Simulation summary

According to CCSD(T) with measured sublimation enthalpies, the reaction MoH2Cp2(g) + 5 N2H4(g) → Mo(s) + 10 HCN(g) + 11 H2(g) has an enthalpy change of the reaction at 298 K of 5.69 eV.
According to ωB97M(2) with measured sublimation enthalpies, the reaction Ru(Me-amd)2(CO)2(g) + 4 (CH3)2NNH2(g) → Ru(s) + 4 CH3NCH2(g) + 8 HCN(g) + 2 CO(g) + 11 H2(g) (Me-amd: N,N'-dimethylacetamidinate) (remark: the same calculation in ωB97M-V missed its lab check) has an enthalpy change of the reaction at 298 K of 12.24 eV.